At the r2SCAN meta-GGA level, Nb$_3$C (Pmmn, No. 59) shows an imaginary part of the interband dielectric function averaged over 800–2500 nm of 37.9, an average 700–1350 nm optical absorption per particle volume for a small spherical nanoparticle in water of 4.0 μm² per μm³ and an average 400–700 nm optical absorption per particle volume for a small spherical nanoparticle in water of 10.9 μm² per μm³.
At the r2SCAN+rVV10 level, Ti$_4$NiBi$_2$ (I4/mcm, No. 140) shows an imaginary part of the interband dielectric function averaged over 800–2500 nm of 38.5, an average 700–1350 nm optical absorption per particle volume for a small spherical nanoparticle in water of 4.2 μm² per μm³ and an average 400–700 nm optical absorption per particle volume for a small spherical nanoparticle in water of 12.6 μm² per μm³.
According to r2SCAN+rVV10, CrPt$_5$ (Cmmm, No. 65) has an imaginary part of the interband dielectric function averaged over 800–2500 nm of 75.8, an average 700–1350 nm optical absorption per particle volume for a small spherical nanoparticle in water of 2.5 μm² per μm³ and an average 400–700 nm optical absorption per particle volume for a small spherical nanoparticle in water of 11.9 μm² per μm³.
According to r2SCAN+rVV10, tetradymite-type Hf$_2$PTe$_2$ (R-3m, No. 166) has an imaginary part of the interband dielectric function averaged over 800–2500 nm of 9.1, an average 700–1350 nm optical absorption per particle volume for a small spherical nanoparticle in water of 10.5 μm² per μm³ and an average 400–700 nm optical absorption per particle volume for a small spherical nanoparticle in water of 9.5 μm² per μm³.
At the r2SCAN meta-GGA level, C15 CaNi2 (Fd-3m) shows an imaginary part of the interband dielectric function averaged over 800–2500 nm of 42.5, an average 700–1350 nm optical absorption per particle volume for a small spherical nanoparticle in water of 5.0 μm² per μm³ and an average 400–700 nm optical absorption per particle volume for a small spherical nanoparticle in water of 22.4 μm² per μm³.
At the r2SCAN meta-GGA level, tetragonal Nb$_4$N$_3$ shows an imaginary part of the interband dielectric function averaged over 800–2500 nm of 31.8, an average 700–1350 nm optical absorption per particle volume for a small spherical nanoparticle in water of 3.8 μm² per μm³ and an average 400–700 nm optical absorption per particle volume for a small spherical nanoparticle in water of 13.7 μm² per μm³.
At the r2SCAN+rVV10 level, V$_3$Te$_2$ (I4/mmm, No. 139) shows an imaginary part of the interband dielectric function averaged over 800–2500 nm of 25.2, an average 700–1350 nm optical absorption per particle volume for a small spherical nanoparticle in water of 3.8 μm² per μm³ and an average 400–700 nm optical absorption per particle volume for a small spherical nanoparticle in water of 11.9 μm² per μm³.
At the r2SCAN meta-GGA level, Ti$_2$SiC MAX phase shows an imaginary part of the interband dielectric function averaged over 800–2500 nm of 21.2, an average 700–1350 nm optical absorption per particle volume for a small spherical nanoparticle in water of 6.5 μm² per μm³ and an average 400–700 nm optical absorption per particle volume for a small spherical nanoparticle in water of 12.3 μm² per μm³.
According to r2SCAN meta-GGA, La$_2$In$_3$Sn$_3$ (P4mm, No. 99) has an imaginary part of the interband dielectric function averaged over 800–2500 nm of 61.8, an average 700–1350 nm optical absorption per particle volume for a small spherical nanoparticle in water of 2.94 μm² per μm³ and an average 400–700 nm optical absorption per particle volume for a small spherical nanoparticle in water of 14.7 μm² per μm³.
According to r2SCAN meta-GGA, D024 TiPd$_3$ has an imaginary part of the interband dielectric function averaged over 800–2500 nm of 29.9, an average 700–1350 nm optical absorption per particle volume for a small spherical nanoparticle in water of 1.8 μm² per μm³ and an average 400–700 nm optical absorption per particle volume for a small spherical nanoparticle in water of 7.7 μm² per μm³.
According to r2SCAN meta-GGA, Ga2Sb2Te5 (P-3m1) has an imaginary part of the interband dielectric function averaged over 800–2500 nm of 39.8, an average 700–1350 nm optical absorption per particle volume for a small spherical nanoparticle in water of 3.0 μm² per μm³ and an average 400–700 nm optical absorption per particle volume for a small spherical nanoparticle in water of 9.6 μm² per μm³.
According to r2SCAN meta-GGA, HfNi$_{12}$Zn$_3$ (Im-3m, No. 229) has an imaginary part of the interband dielectric function averaged over 800–2500 nm of 52.6, an average 700–1350 nm optical absorption per particle volume for a small spherical nanoparticle in water of 3.7 μm² per μm³ and an average 400–700 nm optical absorption per particle volume for a small spherical nanoparticle in water of 14.3 μm² per μm³.
At the r2SCAN meta-GGA level, V5Ge (Cmmm) shows an imaginary part of the interband dielectric function averaged over 800–2500 nm of 50.6, an average 700–1350 nm optical absorption per particle volume for a small spherical nanoparticle in water of 3.9 μm² per μm³ and an average 400–700 nm optical absorption per particle volume for a small spherical nanoparticle in water of 9.9 μm² per μm³.
According to r2SCAN meta-GGA, Ti$_3$Au (Cmcm, No. 63) has an imaginary part of the interband dielectric function averaged over 800–2500 nm of 42.7, an average 700–1350 nm optical absorption per particle volume for a small spherical nanoparticle in water of 4.2 μm² per μm³ and an average 400–700 nm optical absorption per particle volume for a small spherical nanoparticle in water of 13.6 μm² per μm³.
According to r2SCAN meta-GGA, Cr3Si-type Ti$_3$Pt has an imaginary part of the interband dielectric function averaged over 800–2500 nm of 52.2, an average 700–1350 nm optical absorption per particle volume for a small spherical nanoparticle in water of 3.2 μm² per μm³ and an average 400–700 nm optical absorption per particle volume for a small spherical nanoparticle in water of 17.5 μm² per μm³.
According to r2SCAN meta-GGA, Zr$_3$TlS (Pm-3m, No. 221) has an imaginary part of the interband dielectric function averaged over 800–2500 nm of 29.1, an average 700–1350 nm optical absorption per particle volume for a small spherical nanoparticle in water of 5.8 μm² per μm³ and an average 400–700 nm optical absorption per particle volume for a small spherical nanoparticle in water of 13.6 μm² per μm³.
At the r2SCAN meta-GGA level, ScRhGe (Pnma) shows an imaginary part of the interband dielectric function averaged over 800–2500 nm of 29.2, an average 700–1350 nm optical absorption per particle volume for a small spherical nanoparticle in water of 5.4 μm² per μm³ and an average 400–700 nm optical absorption per particle volume for a small spherical nanoparticle in water of 13.6 μm² per μm³.
According to r2SCAN meta-GGA, Mn$_2$Ni$_5$Ge (P4/mmm, No. 123) has an imaginary part of the interband dielectric function averaged over 800–2500 nm of 37.8, an average 700–1350 nm optical absorption per particle volume for a small spherical nanoparticle in water of 5.1 μm² per μm³ and an average 400–700 nm optical absorption per particle volume for a small spherical nanoparticle in water of 15.7 μm² per μm³.
According to r2SCAN meta-GGA, SrPt2 (Fd-3m) has an imaginary part of the interband dielectric function averaged over 800–2500 nm of 27.4, an average 700–1350 nm optical absorption per particle volume for a small spherical nanoparticle in water of 4.9 μm² per μm³ and an average 400–700 nm optical absorption per particle volume for a small spherical nanoparticle in water of 21.4 μm² per μm³.
At the r2SCAN meta-GGA level, Fe2Ni3 (I4/mmm) shows an imaginary part of the interband dielectric function averaged over 800–2500 nm of 25.2, an average 700–1350 nm optical absorption per particle volume for a small spherical nanoparticle in water of 4.9 μm² per μm³ and an average 400–700 nm optical absorption per particle volume for a small spherical nanoparticle in water of 13.4 μm² per μm³.
According to r2SCAN meta-GGA, Zr$_2$GeTe (P6$_3$/mmc, No. 194) has an imaginary part of the interband dielectric function averaged over 800–2500 nm of 31.9, an average 700–1350 nm optical absorption per particle volume for a small spherical nanoparticle in water of 8.2 μm² per μm³ and an average 400–700 nm optical absorption per particle volume for a small spherical nanoparticle in water of 14.0 μm² per μm³.
According to r2SCAN meta-GGA, Fe$_3$CoB$_4$ (Pm, No. 6) has an imaginary part of the interband dielectric function averaged over 800–2500 nm of 44.9, an average 700–1350 nm optical absorption per particle volume for a small spherical nanoparticle in water of 4.9 μm² per μm³ and an average 400–700 nm optical absorption per particle volume for a small spherical nanoparticle in water of 15.4 μm² per μm³.
At the r2SCAN meta-GGA level, Sr2Pt3Si5 (Ibam) shows an imaginary part of the interband dielectric function averaged over 800–2500 nm of 38.1, an average 700–1350 nm optical absorption per particle volume for a small spherical nanoparticle in water of 6.6 μm² per μm³ and an average 400–700 nm optical absorption per particle volume for a small spherical nanoparticle in water of 19.6 μm² per μm³.
According to GGA-PBEsol, CoB (Pnma) (wavelength: 633, thickness: 10) has an imaginary part of the interband dielectric function averaged over 800–2500 nm of 45.8.
At the r2SCAN meta-GGA level, Ti3CSe (Cmcm) shows an imaginary part of the interband dielectric function averaged over 800–2500 nm of 46.1, an average 700–1350 nm optical absorption per particle volume for a small spherical nanoparticle in water of 5.19 μm² per μm³ and an average 400–700 nm optical absorption per particle volume for a small spherical nanoparticle in water of 17.8 μm² per μm³.
According to r2SCAN meta-GGA, Sc$_3$AlSi$_2$ (Immm, No. 71) has an imaginary part of the interband dielectric function averaged over 800–2500 nm of 23.0, an average 700–1350 nm optical absorption per particle volume for a small spherical nanoparticle in water of 5.6 μm² per μm³ and an average 400–700 nm optical absorption per particle volume for a small spherical nanoparticle in water of 14.6 μm² per μm³.
According to r2SCAN+rVV10, Ga$_3$S (R-3m, No. 166) has an imaginary part of the interband dielectric function averaged over 800–2500 nm of 31.3, an average 700–1350 nm optical absorption per particle volume for a small spherical nanoparticle in water of 3.8 μm² per μm³ and an average 400–700 nm optical absorption per particle volume for a small spherical nanoparticle in water of 9.9 μm² per μm³.
At the r2SCAN+rVV10 level, Sr$_3$MgIn (Cmcm, No. 63) shows an imaginary part of the interband dielectric function averaged over 800–2500 nm of 35.0, an average 700–1350 nm optical absorption per particle volume for a small spherical nanoparticle in water of 6.8 μm² per μm³ and an average 400–700 nm optical absorption per particle volume for a small spherical nanoparticle in water of 37.0 μm² per μm³.
At the r2SCAN meta-GGA level, CsNb$_4$O$_6$ (P4/mmm, No. 123) shows an imaginary part of the interband dielectric function averaged over 800–2500 nm of 8.0, an average 700–1350 nm optical absorption per particle volume for a small spherical nanoparticle in water of 6.7 μm² per μm³ and an average 400–700 nm optical absorption per particle volume for a small spherical nanoparticle in water of 19.8 μm² per μm³.
According to r2SCAN meta-GGA, La$_4$Cu$_2$O (I4/mmm, No. 139) has an imaginary part of the interband dielectric function averaged over 800–2500 nm of 28.1, an average 700–1350 nm optical absorption per particle volume for a small spherical nanoparticle in water of 6.4 μm² per μm³ and an average 400–700 nm optical absorption per particle volume for a small spherical nanoparticle in water of 23.4 μm² per μm³.
According to r2SCAN meta-GGA, DyNiAl (P-62m) has an imaginary part of the interband dielectric function averaged over 800–2500 nm of 33.7, an average 700–1350 nm optical absorption per particle volume for a small spherical nanoparticle in water of 6.7 μm² per μm³ and an average 400–700 nm optical absorption per particle volume for a small spherical nanoparticle in water of 15.1 μm² per μm³.
At the r2SCAN meta-GGA level, YNi$_3$Si$_2$ (C2/m, No. 12) shows an imaginary part of the interband dielectric function averaged over 800–2500 nm of 35.5, an average 700–1350 nm optical absorption per particle volume for a small spherical nanoparticle in water of 5.5 μm² per μm³ and an average 400–700 nm optical absorption per particle volume for a small spherical nanoparticle in water of 19.1 μm² per μm³.